amorphous SiO2 with a surface OH density of 4.1 nm⁻², band of the torsion of OH bonded to Si (mixed with the motion of the slab's own bonds; skeletal bend at Si bonded to four O; one mode per cell) at the reacting site before the step O-H* + (O)2Hf(NEtMe)2* → (O)3Hf(NEtMe)* + HNEtMe (earlier: Hf(NEtMe)4 binds at O-H and loses NEtMe as HNEtMe, then the grafted group loses NEtMe as HNEtMe to another O-H), in-plane cell area of 1.5 nm² by PBEsol (remark: not checked against measurements; one small patch, and a learned potential made the glass; less sure, as it couples to atoms that were held) => per-cell infrared absorption intensity for light polarized normal to the surface 0.9 km/mol